- Zr4GaC2 (zirconium gallium carbide) (space group Cmcm, No. 63), B as a dilute alloying solute: r2SCAN meta-GGA ΔH_sol(B on C site) -0.81 eV, C-site substitutional solution enthalpy of B at solute saturation 0.63 eV, relaxation volume of B on the C site 4.3 Å^3